| Crystal | Space group | System | Functional | Remark | Smallest-magnitude principal value of the ¹¹B hyperfine tensor [MHz] | Middle ¹¹B hyperfine tensor eigenvalue (ordered by magnitude) [MHz] | Largest-magnitude principal value of the ¹¹B hyperfine tensor [MHz] | Core contribution to A_iso(¹¹B) [MHz] |
|---|---|---|---|---|---|---|---|---|
| h-BN | P63/mmc | complex of a N vacancy defect and H at an interstitial site, at the measured lattice, charge -1, spin 1/2, about Cs symmetry, nucleus: B with 3 N at 1.44 to 1.47 Å, 2.67 Å from the atom with the most spin, mean of 2 alike | HSE06 | in a test radical the isotropic part was over 25% off the all-electron value | 0.28 | 1.52 | 3.43 | -1.60 |